* gas-phase dissociative electron attachment e⁻ + Ga(OH)(Me-amd)2 → Ga(OH)(Me-amd)⁻ + Me-amd, Me-amd: N,N'-dimethylacetamidinato: B2GP-PLYP-D3(BJ)//ωB97X-D3(BJ) (remark: not checked against measurements) 0 K thermochemical limit for the reaction 2.66 eV
* gas-phase dissociative electron attachment e⁻ + Te(tBu)Cl → Te(tBu) + Cl⁻: CCSD(T)//ωB97X-D3(BJ) (remark: not checked against measurements) 0 K thermochemical limit for the reaction -0.83 eV